According to LDA, a nanosheet of Ga2 In2 S1 Se3 in Cm, #8 (2-layer-thick film) has a calculated smallest direct gap of 1.207 eV. At the vdW-DF-cx level, the β-Y2Si2O7 (1 1 0) surface in C2/m, #12 (5.4 Å thick film) (remark: doubtful: it includes the strain energy of another functional's geometry) shows a surface energy of 1.40 J/m^2. At the PBEsol level, the As2 Fe2 Li1 Zn1 (1 1 0) surface in Pmma, #51 (5.8 Å thick film) (remark: doubtful) shows an average nearest-neighbour interatomic distance of 2.367 Å, a film thickness (nucleus to nucleus) of 5.087 Å and a minimum atomic pair distance r_min of 2.239 Å. At the PET-OMAD-S+D3(BJ) (machine-learned potential) level, the (100) surface of Ga5P2As3 in Imm2 (7.9 Å film) shows a surface energy of 1.02 J/m^2. At the SevenNet-l3i5 (machine-learned potential) level, Mg substituting for Ti in TiAl in C2/m (1 in 18) shows a ΔE_sub of 0.73 eV. At the PBE0 level, Bi2ScAlO6 in I4/m shows a calculated band gap of 2.79 eV. At the HSE06@PBE level, the P_{O} defect (next to 2 Si) in Ge1 N2 O1 Si1 in Cm, #8 (sublattice concentration 1/6) shows a calculated E_LUMO − E_HOMO of 2.150 eV, a total magnetic moment per cell of 1 μB and a maximum local spin moment of 0.286 μB. At the LDA+U level, N substituting for O (site 2 of 4) in SrPbTi2O6 in Pmm2 (8.33% N) shows a total magnetic moment per cell of 1 μB and a maximum local spin moment of 0.533 μB. According to CHGNet 0.3.0+D3(BJ) (machine-learned potential), the (010) surface of HfZrO4 in P21/m (3.6 Å film) has a surface energy of 1.04 J/m^2. At the PBE level, the Ge1 S1 Sn2 Te2 (11-20) surface in P3m1, #156 (6.3 Å thick film) (remark: doubtful: it includes the strain energy of another functional's geometry) shows a surface energy of 0.29 J/m^2. According to PET-OMat-S (machine-learned potential), Al5 In4 Ni6 in R3, #146 has a speed of sound (shear waves, polycrystal) of 3.123 km/s and a Debye temperature ΘD from the average sound velocity of 412.4 K. At the PBE0@PBE level, the t-ZrO2 (1 0 0) surface (3.6 Å thick film) shows a calculated smallest direct gap of 6.325 eV. Experiment gives ZrO2 (tetragonal, P42/nmc) a smallest direct gap of 5.87 eV (film, nanostructure, 5 nm layers in Al2O3 nanolaminate, Al2O3 absorption subtracted, optical transmission and reflection). At the PBE level, As substituting for Ge in PtGe2 in Pnnm (1 in 16) shows a density of states N(E) averaged over approximately EF ± 0.4 eV of 0.344 states/eV per atom. At the MACE-MPA-0 (machine-learned potential) level, Lu2GaAlO6 in R3 shows a mean atomic volume of 11.5 Å³ per atom. At the PBE level, the B1 Re1 W1 (1 1 0) surface in Fmmm, #69 (8.1 Å thick film) shows a density of states N(E) averaged over approximately EF ± 0.2 eV of 0.730 states/eV per atom. At the PBE level, Cd2 Mg1 Se6 Zn3 in P31m, #157 (remark: doubtful: the cell isn't fully relaxed) shows a maximum phonon frequency at Γ (simulation cell) of 299.6 cm⁻¹. According to PW91, the (100) surface of SnP in I4mm (11.5 Å film) has a calculated band gap of 0.00 eV. According to PET-OMAD-S (machine-learned potential), the Cd_{Ag} defect in Ag1 Mg2 Pd1 in Cmmm, #65 (1-in-8 doping, with +1.2% equibiaxial strain parallel to (110)) has a ΔE_sub of 0.11 eV. According to PBE+D3(BJ), a nanosheet of S4 Sn1 Ta1 in P2/m, #10 (1-layer-thick film) has a ΔEf of -0.71 eV per atom. At the LDA level, a nanosheet of S1 Sb6 Te8 in C2/m, #12 (2-layer-thick film) shows a conduction band minimum below the vacuum level of 4.40 eV. According to revPBE, a neutral Sn-on-Ge antisite (4-fold site) in SnGe4SiN8 in C2/m (28-atom cell, from the pure elements) (remark: doubtful: it includes the strain energy of another functional's geometry) has an E_f of 1.05 eV. According to PBEsol, the neutral V_{N} defect (next to 2 Si) in Hf3 N8 Si3 in R3, #146 (28-atom simulation cell, with respect to the elemental phases) (remark: doubtful: it includes the strain energy of another functional's geometry) has an E_f of 4.29 eV. At the PBEsol+D3(BJ) level, the beta-Si3N4 (0001) surface in P6_3/m, #176 (5.8 Å thick film) shows a calculated smallest direct gap of 2.263 eV. Experimentally, bulk Si3N4 (γ, spinel, Fd-3m) has a band gap of 5.05 eV. At the PET-OMAD-S+D3(BJ) (machine-learned potential) level, a nanosheet of Bi1 S1 Sb1 Te2 in R3m, #160 (2-layer-thick film) shows a cleaving energy of 0.70 J/m^2.